Crystal & Case & Method & Remark & Bader charge of O with the core hole (hole charge included) [e] \\
\hline
a-HfO$_2$ (6.7 F/nm²) & surface O atom (bonded to O and 3 Hf; 4.7 Å below the adsorbate-free surface's top heavy atom; one of 2 alike) beside reacted F2 (split into 2 × F (on Hf)), coverage 0.84 per nm² & r²SCAN on r²SCAN+rVV10 geometries & one small patch, and a learned potential made the glass; the surface is metastable, as it has a lower form; other products may be lower; less sure, as electrons probably drifted into a level that the hole pulls down & -0.41 \\